According to r2SCAN+D3(BJ)-ATM+SOC, a germanium dopant on a silicon site (9-fold site) in Zr₅Si₃ (Fmmm) (1 in 12) has a substitution energy of 0.19 eV.
According to r2SCAN+SOC, a lead dopant on an aluminum site in BaMgPdAl (R3m) (1 in 8) (remark: doubtful: it includes the strain energy of another functional's geometry) has a substitution energy of -0.20 eV.